Calculated properties

crystal & symmetry & functional & result \\
\hline
V$_{6}$CS$_{2}$ & C2/m & r2SCAN meta-GGA & bare Drude plasma energy 3.25 eV; smallest principal value of unscreened ħω_p 2.77 eV; lowest plasmon energy 22.99 eV; negative of the ratio of the real to the imaginary part of the permittivity at 633 nm 0.07; solar-weighted absorptance of an optically thick sample 38 %; visible light transmittance of a 10 nm film 18 % \\
GaPt$_{5}$Sc$_{2}$ & Pbam & r2SCAN meta-GGA & bare Drude plasma energy 2.93 eV; smallest principal value of unscreened ħω_p 2.80 eV; lowest plasmon energy 12.66 eV; solar-weighted absorptance of an optically thick sample 44 %; visible light transmittance of a 10 nm film 12 %; energy width ΔE of the hyperbolic window 0.00 eV \\
MgPt5Ga & P4/mmm & r2SCAN meta-GGA & bare Drude plasma energy 5.81 eV; smallest principal value of unscreened ħω_p 5.75 eV; lowest plasmon energy 21.23 eV; negative of the ratio of the real to the imaginary part of the permittivity at 633 nm 0.30; solar-weighted absorptance of an optically thick sample 33 %; visible light transmittance of a 10 nm film 21 % \\
AuMgLaGe$_{2}$ & I-4m2 & r2SCAN meta-GGA & bare Drude plasma energy 3.59 eV; smallest principal value of unscreened ħω_p 3.09 eV; lowest plasmon energy 13.86 eV; solar-weighted absorptance of an optically thick sample 48 %; visible light transmittance of a 10 nm film 23 %; energy width ΔE of the hyperbolic window 0.00 eV \\
Zn$_{3}$CuIr & C2/m & r2SCAN meta-GGA & bare Drude plasma energy 4.89 eV; smallest principal value of unscreened ħω_p 4.14 eV; lowest plasmon energy 15.83 eV; negative of the ratio of the real to the imaginary part of the permittivity at 633 nm 0.23; solar-weighted absorptance of an optically thick sample 39 %; visible light transmittance of a 10 nm film 26 % \\
Ta2Nb3W3 & Immm & r2SCAN meta-GGA & bare Drude plasma energy 6.91 eV; smallest principal value of unscreened ħω_p 6.15 eV; lowest plasmon energy 14.39 eV; negative of the ratio of the real to the imaginary part of the permittivity at 633 nm 0.11; solar-weighted absorptance of an optically thick sample 34 %; visible light transmittance of a 10 nm film 21 % \\
Sc2ZrNiIr2Al3 & Amm2 & r2SCAN meta-GGA & bare Drude plasma energy 4.08 eV; smallest principal value of unscreened ħω_p 2.48 eV; lowest plasmon energy 16.18 eV; solar-weighted absorptance of an optically thick sample 40 %; visible light transmittance of a 10 nm film 20 %; energy width ΔE of the hyperbolic window 0.00 eV \\
LaPd3Bi3 & P63/m & r²SCAN+rVV10 & bare Drude plasma energy 2.77 eV; smallest principal value of unscreened ħω_p 2.50 eV; lowest plasmon energy 11.87 eV; negative of the ratio of the real to the imaginary part of the permittivity at 633 nm 0.06; solar-weighted absorptance of an optically thick sample 45 %; visible light transmittance of a 10 nm film 29 % \\